BaMg2SeS2 (space group Immm) (-1.5% uniaxial strain along [001]) was studied in LDA, where its average volume per atom equals 22.7 Å^3/atom.